{"compound": "a-InGaZnO4 at a low density of 5.24 g/cm³", "system": "O atom (bonded to 1 In, 1 Ga and 1 Zn; 2.60 Å from the defect) at an O vacancy with one H 2.4 Å away (charge -1; as H on metal; the missing O was bonded to 1 Ga and 2 Zn; the metals nearest to the vacant site are Zn at 1.5 Å, Ga at 1.6 Å, Zn at 1.6 Å, Zn at 3.5 Å and Ga at 3.6 Å)", "method": "r2SCAN", "remark": "such values missed their lab check; a learned potential made the glass; metals trap two of the electrons, and in HSE06 such forms are almost never as stable as charge +1", "¹⁷O quadrupole coupling constant (C_Q) [MHz]": 4.95, "electric field gradient asymmetry parameter": 0.59}
{"compound": "In-Ga-Zn oxide (amorphous, 2:1:2 metal atomic ratio)", "system": "O atom (bonded to 1 Ga and 2 Zn at 1.80 to 1.95 Å), defect-free, melt-quenched sample 6", "method": "HSE06 on r2SCAN geometries", "remark": "such values missed their lab check; a learned potential made the glass; the sign means little, as η is near 1", "¹⁷O quadrupole coupling constant (C_Q) [MHz]": 3.87}
{"compound": "amorphous Ga-Zn oxide (Ga:Zn = 2:1)", "system": "O atom (bonded to 2 Ga and 1 Zn; to 2 Ga without the defect; 3.61 Å from the defect) at an O vacancy (charge 0; the missing O was bonded to 2 Ga and 1 Zn; nearest metals Ga at 1.5 Å, Ga at 1.6 Å, Zn at 3.3 Å, Ga at 3.3 Å and Ga at 3.5 Å)", "method": "HSE06 on r2SCAN geometries", "remark": "such values missed their lab check; a learned potential made the glass", "¹⁷O quadrupole coupling constant (C_Q) [MHz]": 6.37}
{"compound": "amorphous oxide of Ga and Zn in the atomic ratio 1:5", "system": "O atom (bonded to 1 Ga and 3 Zn; 3.02 Å from the defect) at interstitial H (charge -1; as a hydroxyl; nearest metals Zn at 2.4 Å, Zn at 2.4 Å, Zn at 2.5 Å, Ga at 2.6 Å and Zn at 2.8 Å)", "method": "r2SCAN", "remark": "such values missed their lab check; a learned potential made the glass; metals trap two of the electrons, and in HSE06 such forms are almost never as stable as charge +1", "¹⁷O quadrupole coupling constant (C_Q) [MHz]": 4.84, "electric field gradient asymmetry parameter": 0.44}
{"compound": "amorphous oxide of In and Ga in the atomic ratio 3:1", "system": "O atom (bonded to 3 In and 1 Ga; 2.99 Å from the defect) at an O vacancy holding two H (charge 0; as two H on metals; the missing O was bonded to 2 In and 2 Ga; nearest metals Ga at 1.8 Å, In at 2.3 Å, Ga at 2.5 Å, In at 2.6 Å and Ga at 3.5 Å)", "method": "r2SCAN", "remark": "such values missed their lab check; a learned potential made the glass", "¹⁷O quadrupole coupling constant (C_Q) [MHz]": -3.14, "electric field gradient asymmetry parameter": 0.82}
{"compound": "In-Ga-Zn oxide (amorphous, 5:1:6 metal atomic ratio)", "system": "O atom (bonded to 1 In, 1 Ga and 2 Zn; 3.24 Å from the defect) at an O vacancy holding one H (charge -1; as H on metal; the missing O was bonded to 1 In, 1 Ga and 2 Zn; nearest metals Ga at 1.5 Å, Zn at 1.9 Å, In at 2.0 Å, Zn at 2.7 Å and Zn at 2.8 Å)", "method": "LAK on r2SCAN geometries", "remark": "such values missed their lab check; a learned potential made the glass; it may ionize in a larger cell; metals trap two of the electrons, and in HSE06 such forms are almost never as stable as charge +1", "¹⁷O quadrupole coupling constant (C_Q) [MHz]": -3.38}
{"compound": "amorphous oxide of In and Zn in the atomic ratio 1:2", "system": "O atom (bonded to 1 In and 3 Zn; 3.46 Å from the defect) at interstitial H (charge +1; as a hydroxyl; nearest metals Zn at 2.4 Å, Zn at 2.5 Å, Zn at 2.5 Å, In at 2.6 Å and Zn at 2.6 Å)", "method": "r2SCAN", "remark": "such values missed their lab check; a learned potential made the glass", "¹⁷O quadrupole coupling constant (C_Q) [MHz]": -2.27, "electric field gradient asymmetry parameter": 0.24}
{"compound": "amorphous oxide of In and Ga in the atomic ratio 2:1", "system": "O atom (bonded to 4 In; 3.99 Å from the defect) at interstitial H (charge -1; as H on metal; nearest metals In at 2.0 Å, In at 2.0 Å, Ga at 3.0 Å, Ga at 3.2 Å and In at 3.5 Å)", "method": "LAK on r2SCAN geometries", "remark": "such values missed their lab check; a learned potential made the glass; usually not the lowest form at this charge; includes a lasting rearrangement of the glass", "¹⁷O quadrupole coupling constant (C_Q) [MHz]": 2.37}